Computed values

We ran rev-vdW-DF2 on r2SCAN+rVV10 geometries on one Si atom on free-standing graphene with a six-atom hole (one ring) whose 6 rim atoms are replaced by O (remark: r2SCAN+rVV10 missed the one such barrier measured; bonds of the sheet break open; assumes that the spin changes freely; partly strain, at r2SCAN+rVV10's lattice constant) and found that its E_a for sheet penetration from the landing site is 2.78 eV and its energy barrier for crossing the sheet from the most stable site is 2.92 eV.

When one Sc atom on free-standing pristine monolayer GaSe is calculated with RPBE on r2SCAN+rVV10 geometries (remark: not checked against measurements; a trap on the path costs more to leave), the barrier to cross the sheet from its landing position is 1.03 eV.

When one P atom on a free-standing trigonal-prismatic (1H) WSe2 monolayer with one missing Se in each face at the closest possible spacing is calculated with RPBE-D3(0) on r2SCAN+rVV10 geometries (remark: r2SCAN+rVV10 missed the one such barrier measured; bonds of the sheet break open; only between two bound sites, not for getting free; leaving the opening costs more; partly strain, at r2SCAN+rVV10's lattice constant), the E_a for sheet penetration from the landing site is 1.33 eV.

When Pb/1H-MoTe2 free-standing monolayer with one Te2 double vacancy, both Te atoms of a column removed (one Pb atom) is calculated with HSE06+rVV10 on r2SCAN+rVV10 geometries (remark: not checked against measurements; leaving the opening costs more), the barrier to cross the sheet from its landing position is 0.85 eV.

When Hf adatom on free-standing O-doped 1H-TaS2 monolayer (one upper-face S replaced by O) is calculated with r2SCAN+rVV10 on rev-vdW-DF2 geometries (remark: not checked against measurements; noisy, as this method makes the sheet falsely magnetic), the permeation barrier through the sheet from the upper side, relative to the adsorption site where the atom lands is 3.35 eV and the through-sheet diffusion barrier from below, starting at the landing site is 2.89 eV.

When one Zr atom on free-standing pristine monolayer GaSe is calculated with HSE06+rVV10 on r2SCAN+rVV10 geometries (remark: not checked against measurements; the atom pulls one of the sheet's from its place), the barrier to cross the sheet from its landing position is 2.02 eV.

When V/1H-MoTe2 free-standing monolayer with one Te2 double vacancy, both Te atoms of a column removed (one V atom) is calculated with RPBE on r2SCAN+rVV10 geometries (remark: not checked against measurements; leaving the opening costs more), the barrier to cross the sheet from its landing position is 0.87 eV.

When 1T-PtS2 monolayer, free-standing, with adjacent upper-face and lower-face S vacancies at minimum separation and one Zr atom is calculated with RPBE on r2SCAN+rVV10 geometries (remark: not checked against measurements; may not be converged; the empty opening is metastable; a trap on the path costs more to leave; leaving the opening costs more), the barrier to cross the sheet from its landing position is 0.09 eV.

We ran HSE06-D3(BJ) on r2SCAN+rVV10 geometries on one C atom on free-standing graphene with a divacancy whose 4 rim atoms are replaced by N (remark: r2SCAN+rVV10 missed the one such barrier measured; only between two bound sites, not for getting free; leaving the opening costs more; changing places with one of the sheet's atoms may be far easier; partly strain, at r2SCAN+rVV10's lattice constant) and found that its E_a for sheet penetration from the landing site is 0.03 eV.